Computed values

Q: What does HSE06 give for the point defect Br_Cl in MgInCl3 (No. 221) (substituted fraction x = 1/24) (remark: doubtful: the cell's symmetry or starting geometry may have kept it from a lower structure)?
A: The theoretical largest eigenvalue gap in the neighborhood of the Fermi level is 4.260 eV and the theoretical highest occupied to lowest unoccupied eigenvalue gap is 4.260 eV.

Q: What does r2SCAN give for the neutral point defect V_Ti in LaTiSb2 (No. 129) (32-atom supercell)?
A: The mean radial shift ⟨Δr⟩ of the defect's first neighbours (negative if inward) is -0.005 Å and the largest atomic shift in the host crystal is 0.113 Å.

Q: What does PET-OMAD-S (machine-learned potential) give for Mg3YSc3 (No. 176)?
A: The B0 is 43 GPa.

Task: estimate the r2SCAN result for Rb2LiCrBr6 (10-10) (No. 164) (6.3 Å thick film).
Answer: surface formation energy 0.11 J/m^2